Calculated properties

Formula  System  Functional  Remark  O 1s XPS binding energy shift (initial-state approximation) referenced to the mean of all O sites in the defect-free film [eV]  O 1s binding energy shift in the initial-state approximation, relative to the same atom without the defect [eV]
amorphous InGaO_x (In/Ga = 1/1)  O atom (bonded to 2 In and 1 Ga; to 3 In and 1 Ga without the defect; 3.09 Å from the defect) at an O vacancy (charge +2; the missing O was bonded to 1 In and 2 Ga; nearest metals Ga at 1.8 Å, Ga at 2.3 Å, In at 2.5 Å, In at 3.1 Å and In at 3.4 Å)  r2SCAN  not checked against measurements; a learned potential made the glass; without the cell's charged background, about 0.2 eV higher per unit of positive charge; with the core hole its sign may differ  0.05  -0.40
amorphous GaZnO_x (Ga/Zn = 2/1)  O atom (bonded to 2 Ga and 1 Zn; 2.80 Å from the defect) at interstitial H (charge -1; as H on metal; nearest metals Ga at 1.6 Å, Ga at 2.5 Å, Ga at 2.9 Å, Ga at 3.0 Å and Ga at 3.2 Å)  r2SCAN  not checked against measurements; a learned potential made the glass; usually not the lowest form at this charge; without the cell's charged background, about 0.2 eV higher per unit of positive charge; with the core hole its sign may differ  -0.15  0.01
amorphous InZnO_x (In/Zn = 1/2)  O atom (bonded to 1 In and 3 Zn; 3.07 Å from the defect) at an O vacancy holding two H (charge +2; as one H on metal and a hydroxyl; the missing O was bonded to 2 In and 2 Zn; nearest metals In at 2.1 Å, Zn at 2.1 Å, Zn at 2.4 Å, In at 2.8 Å and Zn at 3.0 Å)  r2SCAN  not checked against measurements; a learned potential made the glass; without the cell's charged background, about 0.2 eV higher per unit of positive charge; with the core hole its sign may differ  -0.17  0.18
amorphous In-Zn oxide (In:Zn = 2:1)  O atom (bonded to 3 In and 1 Zn; 3.65 Å from the defect) (the lower in shift of 2 such) at interstitial H (charge -1; as a hydroxyl; nearest metals Zn at 2.5 Å, In at 2.5 Å, Zn at 2.5 Å, In at 2.9 Å and Zn at 3.1 Å)  r2SCAN  not checked against measurements; a learned potential made the glass; it may ionize in a larger cell; metals trap two of the electrons, and in HSE06 such forms are almost never as stable as charge +1; without the cell's charged background, about 0.2 eV higher per unit of positive charge; with the core hole its sign may differ  0.09  0.01
amorphous In-Ga-Zn oxide (In:Ga:Zn = 3:2:1)  O atom (bonded to 1 In and 2 Ga; to 1 In, 1 Ga and 1 Zn without the defect; 3.60 Å from the defect) at an O vacancy with one H 3.5 Å away (charge -1; as H on metal; the missing O was bonded to 1 Ga and 3 Zn; the metals nearest to the vacant site are Zn at 1.5 Å, Ga at 1.7 Å, Zn at 2.0 Å, In at 3.3 Å and Ga at 3.5 Å)  r2SCAN  not checked against measurements; a learned potential made the glass; metals trap two of the electrons, and in HSE06 such forms are almost never as stable as charge +1; without the cell's charged background, about 0.2 eV higher per unit of positive charge; with the core hole its sign may differ  0.05  0.37
amorphous GaZnO_x (Ga/Zn = 5/1)  O atom (bonded to 2 Ga and 1 Zn; 3.78 Å from the defect) at interstitial H (charge -1; as H on metal; nearest metals Ga at 1.6 Å, Ga at 2.7 Å, Ga at 3.2 Å, Ga at 3.2 Å and Zn at 3.4 Å)  r2SCAN  not checked against measurements; a learned potential made the glass; usually not the lowest form at this charge; includes a lasting rearrangement of the glass; without the cell's charged background, about 0.2 eV higher per unit of positive charge; with the core hole its sign may differ  -0.87  -0.45
amorphous InGaO_x (In/Ga = 2/1)  O atom (neighbours Ga at 1.89 Å (which has 6 O), In at 2.23 Å (6 O), In at 2.26 Å (6 O), In at 2.28 Å (4 O); 3.51 Å from the defect) at an O vacancy (charge 0; the missing O was bonded to 2 In and 2 Ga; nearest metals In at 1.7 Å, Ga at 1.7 Å, In at 2.1 Å, Ga at 2.9 Å and Ga at 3.6 Å)  r2SCAN  not checked against measurements; a learned potential made the glass; includes a lasting rearrangement of the glass; with the core hole its sign may differ  -0.31  -0.46
amorphous In-Ga-Zn oxide (In:Ga:Zn = 5:1:6)  O atom (bonded to 4 Zn; 3.42 Å from the defect) at interstitial H (charge -1; as a hydroxyl; nearest metals Zn at 2.6 Å, In at 2.7 Å, Ga at 2.8 Å, Zn at 2.8 Å and In at 2.8 Å)  r2SCAN  not checked against measurements; a learned potential made the glass; it may ionize in a larger cell; metals trap two of the electrons, and in HSE06 such forms are almost never as stable as charge +1; without the cell's charged background, about 0.2 eV higher per unit of positive charge; with the core hole its sign may differ  0.66  0.09
amorphous InZnO_x (In/Zn = 5/1)  O atom (bonded to 3 In and 1 Zn; 2.99 Å from the defect) at an O vacancy holding one H (charge +1; as H on metal; the missing O was bonded to 4 In; nearest metals In at 2.0 Å, In at 2.4 Å, In at 2.5 Å, In at 2.7 Å and Zn at 3.1 Å)  r2SCAN  not checked against measurements; a learned potential made the glass; without the cell's charged background, about 0.2 eV higher per unit of positive charge; with the core hole its sign may differ  0.21  0.17
amorphous InGaZnO_x (In/Ga/Zn molar ratio 1/2/1)  O atom (bonded to 1 In, 1 Ga and 1 Zn; 3.13 Å from the defect) at an O vacancy holding two H (charge +2; as one H on metal and a hydroxyl; the missing O was bonded to 2 In, 1 Ga and 1 Zn; nearest metals Zn at 2.0 Å, In at 2.2 Å, In at 2.3 Å, Ga at 2.5 Å and In at 3.4 Å)  r2SCAN  not checked against measurements; a learned potential made the glass; without the cell's charged background, about 0.2 eV higher per unit of positive charge; with the core hole its sign may differ  -0.21  0.06
amorphous InGaZnO_x (In/Ga/Zn molar ratio 1/1/4)  O atom (bonded to 1 In, 1 Ga and 2 Zn; 2.78 Å from the defect) at an O vacancy holding one H (charge -1; as H on metal; the missing O was bonded to 1 In and 2 Zn; nearest metals Zn at 1.6 Å, Zn at 1.8 Å, In at 1.8 Å, In at 2.8 Å and Zn at 2.8 Å)  r2SCAN  not checked against measurements; a learned potential made the glass; metals trap two of the electrons, and in HSE06 such forms are almost never as stable as charge +1; without the cell's charged background, about 0.2 eV higher per unit of positive charge; with the core hole its sign may differ  0.26  -0.20
amorphous InZnO_x (In/Zn = 1/3)  O atom (bonded to 1 In and 3 Zn; 3.05 Å from the defect) at an O vacancy (charge +2; the missing O was bonded to 1 In and 3 Zn; nearest metals Zn at 2.3 Å, Zn at 2.3 Å, Zn at 2.5 Å, In at 2.5 Å and Zn at 3.1 Å)  r2SCAN  not checked against measurements; a learned potential made the glass; includes a lasting rearrangement of the glass; without the cell's charged background, about 0.2 eV higher per unit of positive charge; with the core hole its sign may differ  0.14  0.10
amorphous Ga2O3 (a-Ga2O3)  O atom (bonded to 3 Ga; 2.29 Å from the defect) at an O vacancy holding one H (charge +1; as H on metal; the missing O was bonded to 3 Ga; nearest metals Ga at 1.6 Å, Ga at 2.8 Å, Ga at 3.0 Å, Ga at 3.1 Å and Ga at 3.3 Å)  r2SCAN  not checked against measurements; a learned potential made the glass; without the cell's charged background, about 0.2 eV higher per unit of positive charge; with the core hole its sign may differ  -0.62  -0.43
amorphous InGaZnO_x (In/Ga/Zn molar ratio 5/1/3)  O atom (bonded to 2 In and 2 Zn; 2.99 Å from the defect) at an O vacancy (charge 0; the missing O was bonded to 4 In; nearest metals In at 1.8 Å, In at 1.9 Å, In at 1.9 Å, In at 3.6 Å and In at 3.7 Å)  r2SCAN  not checked against measurements; a learned potential made the glass; with the core hole its sign may differ  -0.04  0.03
amorphous In-Ga-Zn oxide (In:Ga:Zn = 2:3:1)  O atom (bonded to 2 In, 1 Ga and 1 Zn; 3.31 Å from the defect) at interstitial H (charge +1; as a hydroxyl; nearest metals Ga at 2.4 Å, Ga at 2.7 Å, Ga at 2.7 Å, Ga at 3.4 Å and In at 3.5 Å)  r2SCAN  not checked against measurements; a learned potential made the glass; without the cell's charged background, about 0.2 eV higher per unit of positive charge; with the core hole its sign may differ  0.04  0.13
amorphous InGaZnO_x (In/Ga/Zn molar ratio 2/1/2)  O atom (bonded to 1 In, 1 Ga and 2 Zn; 3.73 Å from the defect) at an O vacancy with one H 3.5 Å away (charge -1; as H on metal; the missing O was bonded to 1 In, 1 Ga and 1 Zn; the metals nearest to the vacant site are Zn at 1.7 Å, In at 1.9 Å, In at 2.4 Å, Zn at 3.3 Å and In at 3.4 Å)  r2SCAN  not checked against measurements; a learned potential made the glass; it may ionize in a larger cell; metals trap two of the electrons, and in HSE06 such forms are almost never as stable as charge +1; without the cell's charged background, about 0.2 eV higher per unit of positive charge; with the core hole its sign may differ  0.07  -0.38
amorphous Ga-Zn oxide (Ga:Zn = 1:5)  O atom (bonded to 1 Ga and 2 Zn; to 1 Ga and 3 Zn without the defect; 3.16 Å from the defect) at an O vacancy (charge +2; the missing O was bonded to 1 Ga and 3 Zn; nearest metals Zn at 2.3 Å, Zn at 2.4 Å, Zn at 2.5 Å, Ga at 3.1 Å and Zn at 3.4 Å)  r2SCAN  not checked against measurements; a learned potential made the glass; includes a lasting rearrangement of the glass; without the cell's charged background, about 0.2 eV higher per unit of positive charge; with the core hole its sign may differ  -0.44  -0.78
amorphous InGaZnO_x (In/Ga/Zn molar ratio 3/1/1)  O atom (bonded to 2 In and 1 Zn; 2.97 Å from the defect) at an O vacancy (charge 0; the missing O was bonded to 3 In and 1 Zn; nearest metals In at 2.0 Å, In at 2.1 Å, Zn at 2.5 Å, In at 2.7 Å and Zn at 2.9 Å)  r2SCAN  not checked against measurements; a learned potential made the glass; it may ionize in a larger cell; with the core hole its sign may differ  0.03  -0.04
amorphous GaZnO_x (Ga/Zn = 1/2)  O atom (bonded to 1 Ga and 3 Zn; 2.70 Å from the defect) at an O vacancy holding one H (charge +1; as H on metal; the missing O was bonded to 2 Ga and 1 Zn; nearest metals Ga at 2.1 Å, Zn at 2.3 Å, Ga at 2.4 Å, Ga at 3.0 Å and Zn at 3.2 Å)  r2SCAN  not checked against measurements; a learned potential made the glass; includes a lasting rearrangement of the glass; without the cell's charged background, about 0.2 eV higher per unit of positive charge; with the core hole its sign may differ  -0.07  0.25
amorphous In-Ga-Zn oxide (In:Ga:Zn = 2:1:1)  O atom (bonded to 1 Ga and 2 Zn; to 2 Ga and 2 Zn without the defect; 2.58 Å from the defect) at an O vacancy (charge +2; the missing O was bonded to 1 In, 2 Ga and 1 Zn; nearest metals In at 1.9 Å, Ga at 2.2 Å, Zn at 2.2 Å, Ga at 2.3 Å and Zn at 2.9 Å)  r2SCAN  not checked against measurements; a learned potential made the glass; without the cell's charged background, about 0.2 eV higher per unit of positive charge; with the core hole its sign may differ  0.48  0.17
a-InGaZnO4 (cooling rate 3 K/ps)  O atom (bonded to 1 In and 3 Zn; 3.78 Å from the defect) at an O vacancy (charge 0; the missing O was bonded to 2 In and 2 Zn; nearest metals In at 1.9 Å, In at 1.9 Å, Zn at 2.2 Å, Zn at 2.3 Å and Ga at 3.4 Å)  r2SCAN  not checked against measurements; a learned potential made the glass; with the core hole its sign may differ  0.00  0.01
amorphous InGaZnO_x (In/Ga/Zn molar ratio 1/1/2)  O atom (bonded to 2 Ga and 1 Zn; 3.90 Å from the defect) at an O vacancy holding one H (charge -1; as H on metal; the missing O was bonded to 1 In, 1 Ga and 2 Zn; nearest metals In at 1.6 Å, Ga at 1.6 Å, Zn at 2.5 Å, Ga at 2.9 Å and Zn at 2.9 Å)  r2SCAN  not checked against measurements; a learned potential made the glass; metals trap two of the electrons, and in HSE06 such forms are almost never as stable as charge +1; without the cell's charged background, about 0.2 eV higher per unit of positive charge; with the core hole its sign may differ  -0.11  0.06
amorphous InGaO_x (In/Ga = 3/1)  O atom (neighbours In at 2.10 Å (which has 5 O), In at 2.14 Å (5 O), In at 2.18 Å (5 O); 2.86 Å from the defect) at an O vacancy (charge +2; the missing O was bonded to 4 In; nearest metals In at 2.2 Å, In at 2.4 Å, In at 2.7 Å, In at 2.7 Å and In at 3.3 Å)  r2SCAN  not checked against measurements; a learned potential made the glass; includes a lasting rearrangement of the glass; without the cell's charged background, about 0.2 eV higher per unit of positive charge; with the core hole its sign may differ  -0.29  -0.65
amorphous InGaZnO_x (In/Ga/Zn molar ratio 4/1/1)  O atom (bonded to 3 In and 1 Zn; 3.33 Å from the defect) at an O vacancy (charge 0; the missing O was bonded to 2 In and 1 Ga; nearest metals Ga at 1.6 Å, In at 1.8 Å, In at 2.5 Å, In at 3.3 Å and In at 3.5 Å)  r2SCAN  not checked against measurements; a learned potential made the glass; with the core hole its sign may differ  -0.08  -0.24